First-principles data

Formula & System & Functional & Remark & Result \\
\hline
Ge(001) with an overlayer of GeO$_2$ & Ge atom (bonded to 4 O at 1.71 to 1.91 Å; 3.2 Å from the defect's centre; 3.2 Å into the amorphous GeO2 from the interface) at an O vacancy (charge 0; 4.9 Å into the amorphous GeO2 from the interface) in a stack & HSE06 ΔSCF & atoms' shifts narrowly missed their lab check; one small model of the interface; atoms move off their sites; includes this model's interface dipole; not converged with the cell's size & core-level Ge 2p binding-energy shift (relative to the mean line inside the Ge without the defect) 2.72 eV \\
SiO$_2$ on strained Si$_{0.75}$Ge$_{0.25}$(001) lattice-matched in plane to Si & Ge atom (bonded to 4 Si at 2.39 to 2.54 Å; 2.3 Å from the defect's centre; 0.5 Å into the Si0.75Ge0.25 from the interface) at a Ge vacancy (charge -1; spin moment 1 μB; 2.1 Å into the Si0.75Ge0.25 from the interface) in a stack & r2SCAN ΔSCF on HSE06 geometries & atoms' shifts narrowly missed their lab check; one small model of the interface; the alloy is an ordered stand-in; the mean of any spin-split line & core-level Ge 2p binding-energy shift (relative to the same atom without the defect) -0.58 eV \\
bixbyite Y$_2$O$_3$ & defect pair of Ge substituting for Y and Ge substituting for Y (GeY–GeY), charge 0, on the Y site with 6 O at 2.25 to 2.33 Å and the Y site with 6 O at 2.28 Å, atom: Ge with 3 O at 1.91 to 2.04 Å, part of the defect & HSE06 ΔSCF on r2SCAN geometries & such values missed their lab check & core-level Ge 2p binding-energy shift (relative to Ge on Y's site at charge +1) -1.79 eV \\
SiO$_2$/relaxed Si$_{0.25}$Ge$_{0.75}$(001) & Ge atom (bonded to 2 Si at 2.42 to 2.48 Å and 1 Ge at 2.51 Å; 0.0 Å from the defect's centre; 0.9 Å into the Si0.25Ge0.75 from the interface) at a Ge dangling bond (backed by two Si and one Ge) (charge -1; 0.9 Å into the Si0.25Ge0.75 from the interface) in a stack & r2SCAN ΔSCF on HSE06 geometries & atoms' shifts narrowly missed their lab check; one small model of the interface; the alloy is an ordered stand-in & core-level Ge 2p binding-energy shift (relative to the mean line inside the Si0.25Ge0.75 without the defect) -1.40 eV \\
Ge & defect pair of N at a substitutional site and Bi at a substitutional site (NGe–BiGe), at the measured lattice, charge 0, atom: Ge with 1 N at 1.95 Å and 3 Ge at 2.44 to 2.54 Å, 2.0 Å from the defect & HSE06 ΔSCF on r2SCAN geometries & such values missed their lab check; one k-point can split like atoms by about 0.3 eV & core-level Ge 2p binding-energy shift (relative to the perfect crystal) 0.50 eV \\